First-principles data

r²SCAN gives La12Zn5In [Immm] a formation enthalpy of -0.2 eV atom⁻¹.
r2SCAN+rVV10 predicts that RbK2AsBr6 [R3, no. 146] has an E(VB) − E(VB−1) of 0.42 eV.